PdSe2I6 in P-1, (1-10) slab | r²SCAN+rVV10 | surface formation energy 0.17 J m-2
ordered Hf0.5Ti0.5Ru in Fm-3m, (110) slab | DFT (r2SCAN) | surface formation energy 2.62 J m-2
Hf3Ni7 intermetallic in P-1, (01-1) slab, no spin | DFT (r2SCAN) | surface formation energy 2.35 J m-2
Sm3Co2Ge3 (samarium cobalt germanide) in Cmcm, (010) slab | DFT (r2SCAN) | surface formation energy 0.85 J m-2